Calculated properties

Task: estimate the SCAN result for Al10IrCu in No. 47 (1:1 superlattice).
Answer: electronic density of states near the Fermi level (within about 0.4 eV) 0.319 states/eV per atom

Q: What does DFT-PBEsol give for Ru2Mn2ScLuGe4 in No. 21?
A: The electronic density of states near the Fermi level (within about 0.4 eV) is 0.476 states/eV per atom, the spin polarization P close to the Fermi level is -2.86 % and the highest spin moment of any atom is 2.673 Bohr magnetons.

Q: What does vdW-DF3-opt2 give for Ga2PtNiZr8 in No. 89?
A: The electronic density of states near the Fermi level (within about 0.4 eV) is 1.243 states/eV per atom.

Q: What does WC give for ordered Hf0.5Zr0.5Ni2Si2 in No. 65 (1:1 superlattice)?
A: The electronic density of states near the Fermi level (within about 0.4 eV) is 0.584 states/eV per atom.